Calculated properties

compound; space group; functional; remark; highest optical phonon frequency at Γ [cm⁻¹]
ScWO4; Cmmm, #65; GGA-PBEsol; without LO-TO splitting; 820